compound	case	theory	remark	+2/+1 CTL relative to the GaN VBM [eV]	+1/0 CTL relative to the GaN VBM [eV]
F-decorated N vacancy near the interface of Al$_{0.25}$Ga$_{0.75}$N grown pseudomorphically on GaN(0001)	1.0 Å into the Al0.25Ga0.75N from interface 1, the Ga face, (0001), of GaN against Al0.25Ga0.75N	HISS	one site in one model; a metastable level in HSE06; the same calculation in HSE06 missed its lab check	3.44	3.01